{"formula": "loss of Cl⁺ from gas-phase MoClBr4⁺ leaving neutral MoBr4", "xc": "ωB97M-V//ωB97X-D3(BJ)", "remark": "not checked against measurements; unsure, as CCSD(T) disagrees; a ground state's spin is unsure", "ΔE_diss(0 K) [eV]": 5.49}
{"formula": "amorphous SiO2 film surface with an areal OH density of 4.1/nm²", "case": "(cyclopentadienyl)tris(dimethylamido)hafnium adsorbed on a full inhibitor layer of pivalic acid (bound by tBuCOOH + OH* → C5H9O2* + H2O; 2.8 per nm²), less one molecule per cell,, 1.45 nm² supercell, gas pressure 10 Pa", "xc": "transition-state theory on r²SCAN+rVV10", "remark": "not checked against measurements; one patch of a glass that a learned potential made; the slab has a lower form; with estimated vibrations", "log10 of the equilibrium fractional coverage of the molecular (non-dissociated) precursor state at 250 °C, ignoring its reactions": -6.4}
{"formula": "glassy InGaZnO4", "case": "Zn atom (bonded to 4 O; to 5 O without the defect; 3.74 Å from the defect) at an O vacancy holding one H (charge -1; as H on metal; the missing O was bonded to 2 In, 1 Ga and 1 Zn; nearest metals In at 1.6 Å, In at 2.0 Å, Zn at 2.2 Å, Ga at 3.3 Å and Ga at 3.4 Å)", "xc": "r2SCAN meta-GGA", "remark": "not checked against measurements; a learned potential made the glass; metals trap two of the electrons, and in HSE06 such forms are almost never as stable as charge +1; without the cell's charged background, about 0.2 eV higher per unit of positive charge; with the core hole its sign may differ", "Zn 1s binding energy shift in the initial-state approximation, relative to the Zn mean in the pristine film [eV]": 0.00, "initial-state zinc 1s core-electron binding energy minus that of the same atom without the defect [eV]": -0.02}
{"formula": "the reaction ring-C6* → chain-C6* on Mo(321)", "case": "chain-C6: a chain of bare carbon atoms, ring-C6: a ring of bare carbon atoms", "xc": "RPBE//rev-vdW-DF2", "activation barrier relative to the adsorbed reactant [eV]": 0.44}
{"formula": "silicon at a Σ7 (321)[-111] symmetrical tilt grain boundary in face-centered cubic rhodium", "case": "1.23 at/nm² of solute", "xc": "DFT (PBEsol)", "remark": "the same calculation in r2SCAN missed its lab check", "lowest segregation energy E_seg,min with respect to the most stable solute site in bulk Rh (negative if bound) [eV]": -0.90}
{"formula": "gas-phase reaction Hf(CF3)Cl3 → Hf(CF3)Cl2 + Cl", "xc": "ωB97M-V//PBE0-D3(BJ)", "remark": "not checked against measurements; a species has a lower, rearranged form", "bond dissociation enthalpy (BDE) at 298 K [kJ/mol]": 521.2, "reaction Gibbs free energy at 298 K and 1 bar [kJ/mol]": 473, "reaction Gibbs free energy at 500 K and 1 bar [kJ/mol]": 440, "reaction Gibbs free energy at 700 K and 1 bar [kJ/mol]": 408}
{"formula": "wurtzite AlN with O on 6.25% of the anion sites and compensating vacancies on 2.08% of the cation sites", "case": "stress-free, Al47N45O3 cell, uniform polarization reversal through the layered hexagonal structure", "xc": "r2SCAN meta-GGA", "remark": "the same calculation in r2SCAN+rVV10 missed its lab check; real films switch at far lower fields", "intrinsic coercive field from max. dE/dP along the path, forward switching [MV/cm]": 31.0, "backward-switching intrinsic E_c, from the steepest gradient of the energy–polarization path [MV/cm]": 31.1}
{"formula": "reaction TaFCl2(g) → TaCl2(g) + F(g)", "xc": "ωB97M-V//ωB97X-D3(BJ)", "remark": "not checked against measurements; a ground state's spin is unsure; spin-contaminated", "bond dissociation energy at 0 K [eV]": 6.56}
{"formula": "silicon-doped ZrO2 in the polar Pca2_1 phase, Si on 6.25% of cation sites", "case": "(111)-oriented film, ε = 0% (biaxial), one Zr30Si2O64 special quasirandom structure, monodomain, x1 along the long cell axis, x3 along P referenced to fluorite", "xc": "r2SCAN meta-GGA", "remark": "not checked against measurements; the polar phase is strongly distorted", "effective piezoelectric coefficient d33,f of a clamped film along the film normal [pm/V]": -4.06}
{"formula": "otherwise H-saturated 2×1 Si0.5Ge0.5(001) surface", "case": "band of the symmetric Si-H stretch of SiH3 bonded to Si (2 modes per cell) at the reacting site after the step Si2H6(g) → SiH3* + SiH3* (at the two atoms of one dimer (bare Si and bare Si)), 2.5 nm² supercell", "xc": "rev-vdW-DF2", "remark": "the product may have lower forms", "intensity-weighted mean harmonic frequency [cm-1]": 2124}
{"formula": "a free-standing (-101) film of 6 cation layers cut from monoclinic (P21/c) HfO2", "case": "bare", "xc": "r²SCAN+rVV10", "remark": "not checked against measurements", "average cation Bader charge in cation layer 1 from the surface (averaged over both surfaces) [e]": 2.57, "average cation Bader charge in cation layer 2 from the surface (averaged over both surfaces) [e]": 2.63, "average cation Bader charge in cation layer 3 from the surface (averaged over both surfaces) [e]": 2.66}
{"formula": "cubic BN", "case": "In_B defect, with 1 × 10²⁰ cm⁻³ of charge-neutral defects", "xc": "HSE06 (partly with r²SCAN force constants) + T-matrix and Boltzmann transport", "remark": "the same calculation in r2SCAN missed its lab check; from a small supercell, whose images affect the defect strongly", "average phonon-defect scattering rate at 3 THz [ns⁻¹]": 3.6, "average phonon-defect scattering rate at 4 THz [ns⁻¹]": 30, "average phonon-defect scattering rate at 6 THz [ns⁻¹]": 550, "average phonon-defect scattering rate at 8 THz [ns⁻¹]": 82, "average phonon-defect scattering rate at 12 THz [ns⁻¹]": 71, "average phonon-defect scattering rate at 16 THz [ns⁻¹]": 110}
{"formula": "Al substituting for Sc at the metastable form of the coincidence interface of Al3Sc(111) with N-terminated wurtzite AlN(000-1)", "case": "antisite occupying an Sc site 3.3 Å from the interface plane, one per 1.16 nm², surface cells matched 4:13, rotated by 13.9°, AlN strained 3.2% and 3.2%", "xc": "r2SCAN meta-GGA", "remark": "not checked against measurements; an idealized interface, with no sites tried inside the AlN; the clean interface may be only metastable", "E_seg relative to a substitutional site in bulk Al3Sc (negative if bound) [eV]": -0.35}
{"formula": "Al3Sc", "sg": "Pm-3m", "case": "free-standing 3.07 nm thick (111) film, 13 atomic layers, with 3.5 N atoms/nm² adsorbed in an ordered layer on the top face", "xc": "PBEsol on rescaled r²SCAN geometries", "remark": "this method missed its lab check on elements' work functions", "work function Φ averaged over both faces [eV]": 4.53}
{"formula": "interstitial C solute at the (101) twin interface in NiSi with the MnP structure", "case": "1.98 at/nm² of solute", "xc": "LAK + Landauer transport", "remark": "the same calculation in r2SCAN missed its lab check on pure metals' clean boundaries; a lower structure may exist; the solute changed the boundary's structure; may not be converged", "change in specific resistance relative to the clean grain boundary [fΩ m²]": -0.14, "ASR (area-specific resistance) [fΩ m²]": 1.62, "mean electron reflection probability [%]": 50.0, "Landauer conductance per unit area [×10¹⁵ S/m²]": 0.3095}
{"formula": "an O vacancy with added N near the interface of amorphous Al2O3 on amorphous InGaZnO4", "case": "5.1 Å into the amorphous Al2O3 from interface 2", "xc": "TASK", "remark": "one site in one model; includes a wider rearrangement of the stack; the same calculation in HSE06 missed its lab check", "+2/+1 CTL referenced to the VBM of amorphous InGaZnO4 [eV]": 1.12, "+2/0 CTL referenced to the VBM of amorphous InGaZnO4 [eV]": 1.09, "+1/0 CTL referenced to the VBM of amorphous InGaZnO4 [eV]": 1.06}